First-principles data

Mo2S2SeTe, two-dimensional (2D) nanosheet
functional: HSE12s
freestanding-film absorptance A(589 nm): 4.646 %
freestanding-film absorptance A(193 nm): 15.60 %